{"compound": "Rb₃FrI₄", "space_group": "Cmmm", "system": "with the lattice vectors of FrK₃I₄", "method": "r2SCAN", "average nearest-neighbor distance [Å]": 3.612, "average Rb-site bond length (6 nearest neighbors) [Å]": 3.631}
{"compound": "FeLiF₆", "space_group": "R3̄", "system": "+5.4% [0001]/[112̄0] shear strain", "method": "PBEsol", "remark": "without LO-TO splitting", "highest optical phonon frequency at Γ [cm-1]": 664}